When PtNbSe4 in P2/m is calculated with MS0 (remark: doubtful: it includes the strain energy of another functional's geometry), the formation energy is -0.5 eV/atom.
When AgSnSb in F-43m ([001] axis strained uniaxially by +0.75%) is calculated with DFT (LDA) (remark: without LO-TO splitting), the highest zone-center phonon is 116 cm-1.
When Ta4NiIr7 in C2/m ((001) plane strained biaxially by +2%) is calculated with DFT (PBEsol), the volume is 15 Å³/atom.
We ran DFT (r2SCAN) on AlV3O6 in R3 (remark: not the ground state) and found that its density of states within about 0.2 eV of the Fermi level is 0.364 states/eV per atom, its spin polarisation near the Fermi level is 100 % and its largest spin moment on one atom is 1.670 μB.
When MgTlSb in P4/nmm is calculated with DFT (PBEsol) (remark: doubtful: the gap is so narrow that the bands may be inverted), the electron effective mass is 0.22 m_e.
We ran optB88-vdW on CdGa2SiO6 in R3 (remark: doubtful) and found that its hole mass (harmonic mean over directions) is 2.202 m_e.
We ran DFT (PBEsol) on NiAuTe in F-43m and found that its formation energy is 0.0 eV/atom.
When LiVOsSn in F-43m is calculated with DFT (PBEsol), the volume is 15 Å³/atom.
When Ta4N3 in I4/mmm ([001] axis strained uniaxially by +2.4%) is calculated with DFT (r2SCAN), the volume is 12 Å³/atom.
We ran DFT (r2SCAN) on In2GaAlAs3P in Cm (under biaxial strain of +2% in the (001) plane, other dimensions fixed) and found that its energy relative to the unstrained cell is 9.498 meV/atom and its mean in-plane stress, positive in tension is 2.931 GPa.
We ran DFT (PBEsol) on CaHP in Pnma and found that its electron effective mass is 0.47 m_e.
When CsKAuSb in Ama2 is calculated with MACE-MPA-0 (machine-learned potential), the volume is 39 Å³/atom.